Task: estimate the r²SCAN-D4//ωB97X-D3(BJ) result for the gas-phase dissociation MoCp2Me → MoCpMe + Cp (remark: not checked against measurements).
Answer: bond dissociation energy at 0 K 3.98 eV